Simulation summary

* Al at the Σ3 (112)[1-10] symmetric tilt grain boundary (coherent twin) in bcc W, 1.36 at/nm² of solute: r²SCAN (remark: this method missed its lab check) segregation energy at the most stable site, relative to the most stable site in bulk W (negative = bound) -0.19 eV